Computed values

According to r2SCAN+rVV10, CaGeN2(110) [I-42d] covered by MoO3(100) [Pnma] has a work of separation (WoS) of 0.669 J m⁻², a minimum interfacial distance of 2.35 angstrom and an interfacial dipole energy of 2.11 eV.
According to r2SCAN+rVV10 with HSE06 band edges, CuGaSe2(110) [I-42d] with a MgAs4(100) [P41212] overlayer has a hole barrier from MgAs4 into CuGaSe2 of 0.439 eV and an electron barrier from CuGaSe2 into MgAs4 of 0.478 eV.
At the HSE06+SOC level, Al0.8125Ga0.1875As/Ge on Ge(110) shows a hole barrier from Al0.8125Ga0.1875As into Ge of -1.13 eV, a computed band gap of Al0.8125Ga0.1875As of 1.96 eV and a computed band gap of Ge of 0.716 eV.
At the r2SCAN with HSE06 band edges level, VGe2 on top of SiGe(110) shows an E_c − E_F at the interface of 0.725 eV and an E_F − E_v at the interface of 0.309 eV.
According to r2SCAN+rVV10 with HSE06 band edges, Pnma BaSi2O5(100) on P63/mmc WSe2(0001) has a hole barrier from BaSi2O5 into WSe2 of -0.910 eV and an electron barrier from WSe2 into BaSi2O5 of 4.36 eV.
According to r2SCAN+rVV10, GaN(0001)A [P63mc] covered by Pd2Si(0001) [P-62m] has a minimum interfacial distance of 1.79 angstrom and an interfacial dipole energy of 1.25 eV.
At the r2SCAN+rVV10 level, CuInSe2(110) [I-42d] covered by Cu(110) [Fm-3m] shows a minimum interfacial distance of 2.31 angstrom and an interfacial dipole energy of -0.193 eV.
According to r2SCAN+rVV10, I4/mmm In(110) on Fm-3m Li2Te(111) (remark: this method failed a lab check: work of separation) has a work of separation (WoS) of 0.378 J m⁻².